Y2AlInBr8 in P-1, on the lattice of Y2AlInI8 by evGW@r²SCAN -> calculated direct band gap 5.021 eV